a-SiO2 terminated by OH at an areal density of 4.1 nm⁻², band of the C-H stretch of CH3 bonded to N (the lower in wavenumber of 2 such; 2 modes per cell) at the reacting site after the step O-H* + SiMe2(NMe2)2 → O-SiMe(NMe2)2* + CH4, 1.5 nm² cell / r2SCAN+rVV10 (remark: one small patch, and a learned potential made the glass; the product may have lower forms) / mean length of the stretching bonds 1.102 Å / Cartesian force constant between the bond's two atoms (along the bond) 27.3 eV/Å²